Computed values

* AgBC<sub>4</sub>N<sub>4</sub> (silver tetracyanoborate) (P-43m): r²SCAN strain at the best match to Si(111) that keeps its symmetry 5.2 %, smallest cell that fits Si(111) within 2% 167 Å², strain at the best simple match to Si(111) that keeps its symmetry 5.2 %, strain at the best simple match to Si(111) 5.2 %
* CaCd(CO3)2 (R-3): r²SCAN strain at the best match to Si(111) that keeps its symmetry 10.6 %, smallest cell that fits Si(111) within 2% 154 Å², strain at the best simple match to Si(111) that keeps its symmetry 22.6 %, strain at the best simple match to Si(111) 14.9 %